Computed values

According to HSE06 hybrid DFT, Ca$_8$Gd$_{15}$AuO$_{32}$ (C2/m) has a calculated least direct gap of 3.79 eV. At the HSE06 hybrid DFT level, Cd$_4$Te$_3$Se (I$\bar{4}$2m) shows a volume of 33.8 Å³ per atom.